[HSE06] Li2Cu (space group P4/mmm) (remark: doubtful: it includes the strain energy of another functional's geometry): enthalpy of formation = 0.02 eV atom⁻¹
[HSE06] rhombohedral VNb5N6 (vanadium niobium nitride) (space group R32, No. 155) (remark: doubtful: it includes the strain energy of another functional's geometry): enthalpy of formation = -1.26 eV atom⁻¹
[GGA-PBEsol] monoclinic SrSnNb2O8 (strontium tin niobium oxide) (space group C2/m, No. 12): enthalpy of formation = -2.50 eV atom⁻¹
[optPBE-vdW] orthorhombic LaNi2PO (space group Cmcm, No. 63): enthalpy of formation = -1.55 eV atom⁻¹
[r2SCAN+rVV10] trigonal Mo2S2SeTe (space group P3m1, No. 156): enthalpy of formation = -0.53 eV atom⁻¹
[r²SCAN] trigonal Sc3In2GaN6 (scandium indium gallium nitride) (space group P3m1, No. 156): enthalpy of formation = -1.05 eV atom⁻¹
[r²SCAN] orthorhombic intermetallic IrPt2Fe (space group Pmmm, No. 47) (remark: not the ground state; doubtful): enthalpy of formation = -0.10 eV atom⁻¹
[r²SCAN] cubic BaRaCaSO6 (space group F-43m, No. 216): enthalpy of formation = -2.35 eV atom⁻¹
[LDA] YPd3Al2 (space group P6/mmm): enthalpy of formation = -0.91 eV atom⁻¹
[HSE06] tetragonal Li2TlGaTe4 (lithium thallium gallium telluride) (space group I-4, No. 82) (remark: doubtful: it includes the strain energy of another functional's geometry): enthalpy of formation = -0.65 eV atom⁻¹
[LDA] BaMg2O3 (space group Immm): enthalpy of formation = -3.04 eV atom⁻¹
[LDA] trigonal CaMg2SbAs (space group P3m1, No. 156): enthalpy of formation = -0.86 eV atom⁻¹
[GGA-PBEsol] monoclinic Mg6Ga3SiGe2 (space group C2, No. 5): enthalpy of formation = -0.16 eV atom⁻¹
[r²SCAN] Y2ScAlN4 (space group Pmmm): enthalpy of formation = -1.64 eV atom⁻¹
[LDA] Cd3MgSe2Te2 (space group P3m1): enthalpy of formation = -0.55 eV atom⁻¹
[LAK] trigonal PbSi2Ge3 (space group P3m1, No. 156): enthalpy of formation = 0.23 eV atom⁻¹
[GGA-PBEsol] orthorhombic FrCs3Br4 (francium cesium bromide) (space group Cmmm, No. 65): enthalpy of formation = -1.88 eV atom⁻¹
[r2SCAN+D3(BJ)] tetragonal In3N2P (space group I-4m2, No. 119): enthalpy of formation = -0.08 eV atom⁻¹
[r²SCAN] Mg3Cu2Sn (space group P4/mmm): enthalpy of formation = -0.06 eV atom⁻¹
[HSE06] rhombohedral In2Ga5N6Sb (space group R3m, No. 160): enthalpy of formation = -0.17 eV atom⁻¹
[r2SCAN+SOC] orthorhombic intermetallic SrCuZn2Ga (space group Imm2, No. 44): enthalpy of formation = -0.26 eV atom⁻¹
[LDA] tetragonal intermetallic CsRbHg2Bi2 (space group P4mm, No. 99): enthalpy of formation = -0.46 eV atom⁻¹
[r²SCAN] rhombohedral RbBiOTe (space group R3m, No. 160): enthalpy of formation = -0.88 eV atom⁻¹
[r2SCAN+rVV10] tetragonal intermetallic Fe2CoMn2Ni (space group P4mm, No. 99): enthalpy of formation = 0.05 eV atom⁻¹
[r²SCAN] cubic intermetallic HfRuIrAl (space group F-43m, No. 216): enthalpy of formation = -1.08 eV atom⁻¹
[r2SCAN+rVV10] rhombohedral ZnPbAs2 (zinc lead arsenide) (space group R3m, No. 160) (remark: doubtful: it includes the strain energy of another functional's geometry): enthalpy of formation = -0.07 eV atom⁻¹
[optB86b-vdW] rhombohedral BePb3S2Te2 (space group R3m, No. 160) (remark: doubtful: it includes the strain energy of another functional's geometry): enthalpy of formation = -0.33 eV atom⁻¹
[r²SCAN] orthorhombic intermetallic Ta4Pd5Au (space group Cmmm, No. 65): enthalpy of formation = -0.27 eV atom⁻¹
[optB86b-vdW] tetragonal VNi2Si2 (vanadium nickel silicide) (space group I4/mmm, No. 139): enthalpy of formation = -0.38 eV atom⁻¹
[PET-OMat-S (machine-learned potential)] CsRbLi2Br3Cl (space group Amm2): enthalpy of formation = -1.84 eV atom⁻¹
[SevenNet-0 (machine-learned potential)] orthorhombic Hf3NbN4 (hafnium niobium nitride) (space group Pmm2, No. 25): enthalpy of formation = -1.37 eV atom⁻¹
[SevenNet-0 (machine-learned potential)] AlTiPt6 (space group P4/mmm): enthalpy of formation = -0.80 eV atom⁻¹